Simulation summary

compound, space group, functional, density of states within about 0.4 eV of the Fermi level [states/eV per atom], spin polarisation near the Fermi level [%], largest spin moment on one atom [μB], energy relative to the P4mm order [meV/atom]
Ga₂ZnIr₂Co₂Fe, Imma, DFT-r2SCAN, 0.403, -20.81, 3.141, -0.320